DFT results

crystal	symmetry	case	method	remark	result
tetragonal Ba₂AgZn₃Sn₄	P-4m2	neutral interstitial barium (Baᵢ), 30-atom cell	DFT-r2SCAN	-	maximum host-atom displacement 2.567 angstrom
tetragonal CoPdNi₂	I-4m2	-	DFT-HSE06	doubtful: the cells may be in different spin or electronic states, so their differences needn't come from the stated change	DOS within ~0.2 eV of EF 0.368 states/eV per atom; spin polarization ratio near the Fermi energy -47.04 %; maximum atom-resolved spin moment 2.302 μ_B
trigonal Rb₂KRhCl₆	P-3m1	chlorine-site sulfur (S(Cl)), 1 in 18	DD-PBE0	-	theoretical largest gap near EF 4.046 eV; theoretical E_gap (HOMO-LUMO) 4.046 eV; total spin moment ms of the cell 1 μ_B; maximum atom-resolved spin moment 0.565 μ_B
GdRu2B2	Fddd	(010) surface, 8.9 Å film	optPBE-vdW	-	net magnetic moment μ 1.40 μB/atom
rhombohedral InGaSSe₂	R3m	2D slab, 1 layer	r²SCAN+rVV10	doubtful: it includes the strain energy of another functional's geometry	ΔEf -0.69 eV per atom
hexagonal HfN	P6₃/mmc	neutral interstitial nitrogen (Nᵢ), 36-atom cell	DFT-r2SCAN	-	maximum host-atom displacement 0.663 angstrom
Al4NP2As	Cm	-	DFT-PBEsol	-	lattice parameter a 12.27 angstrom; b-axis length 3.709 angstrom; unit-cell parameter c 6.418 angstrom
tetragonal ordered CdSn₀.₅Si₀.₅As₂	I-4	(100) surface, 12.0 Å film	DFT-r2SCAN	-	surface energy γ 0.73 J m⁻²